DFT results

Crystal & Space group & Case & Method & Largest lasting moment of a d shell in the paramagnet [μB] & Largest instantaneous moment of a d shell [μB] \\
\hline
hexagonal YSi$_2$ & - & Ti$_{Si}$, 1 in 24 & PBEsol+DMFT & 0.420 & 1.722 \\
monoclinic NbAlO$_4$ & - & - & PBEsol+DMFT & 0.042 & 1.371 \\
Ru7Co3 & P-6m2 & - & PBEsol+DMFT & 0.567 & 1.606 \\
tetragonal TiWCo$_3$Al$_3$ intermetallic & #115 & - & PBEsol+DMFT & 0.506 & 1.660 \\